Simulation summary

Within r²SCAN, diffusion of Zr-site Nb via Zr vacancies in rock-salt ZrN (Fm3̄m, no. 225) (path: the lowest for long-range travel) (remark: not checked against measurements) is found to have a migration barrier of 4.24 eV. Within PBEsol on r2SCAN geometries, Sc migration by the vacancy mechanism in Ni2Si (Pnma) (on Ni's site, paired with a vacancy of Ni, axes b < a < c) (remark: not checked against measurements; activation energies built on it missed their lab check) is found to have a diffusion barrier along [100] of 1.94 eV, an upper estimate of the hopping barrier for two-dimensional migration within the (001) plane of 1.96 eV, an Em (3D), upper bound of 2.14 eV and a highest saddle-point energy for solute jumps, relative to the most stable solute–vacancy pair of 1.85 eV. Within HSE06, diffusion of Al-site Ge via Al vacancies in AlAs (path: the lowest for long-range travel, charge -2) (remark: not checked against measurements) is found to have a migration barrier of 2.19 eV, a volume of migration, defined as +∂Em/∂p of -0.3 Å^3, a dE_m/dε for in-plane biaxial strain, (001) plane (ε > 0 in tension, min. over orientations) of -46 meV/%, a strain derivative of the migration barrier for biaxial strain in the (001) plane (tensile positive), maximum over orientations of 98 meV/%, a minimum strain derivative of the migration barrier over orientations, uniaxial stress along [110] (tensile strain positive) of -33 meV/% and a maximum strain derivative of the migration barrier over orientations, uniaxial stress along [110] (tensile strain positive) of 55 meV/%. Within PBEsol on r2SCAN geometries, vacancy-mediated Zr diffusion in NbSi₂ (P6₂22, no. 180) (substitutional on the Nb site, paired with V_Nb) (remark: not checked against measurements; an upper bound; activation energies built on it missed their lab check) is found to have a diffusion barrier along [001] of 4.92 eV, an Em (3D), upper bound of 5.13 eV and a highest saddle-point energy for solute jumps, relative to the most stable solute–vacancy pair of 3.98 eV.